Computed values

Crystal; System; Functional; Magnetic moment within the SiHF's atomic spheres (at 151.3 fs) [μB]
(2×1)-reconstructed Si₀.₅Ge₀.₅(100) surface with one H bonded to each dimer atom and 0.8 HF per nm² added afterward; recoil ejection of SiHF from the surface, kick along the outward normal to the group SiHF as a whole, which has 2 Si-Si bonds to the surface and whose Si lies 1.47 Å below the highest atom, 1.22 nm² cell at 0 K, one trajectory after a recoil of 7.019 eV; r2SCAN molecular dynamics; 0.00